crystal, space group, system, method, remark, "electronic density of states at the Fermi energy, N(E_F) [states/(eV atom)]"
cobalt monosilicide, P2_13, "random vacancies on the Si sublattice, 6% Si-site defects, equivalent to 3.1 in every 100 lattice sites, spins initialized ferromagnetically", LDA on PBEsol geometries, -, 0.72
elemental rhodium, Fm-3m, "unsupported (110) film with a thickness of 1.35 nm, made, 10 monolayers", r²SCAN, "magnetic here, unlike the bulk, perhaps spuriously; functionals differ widely on its moments", 1.25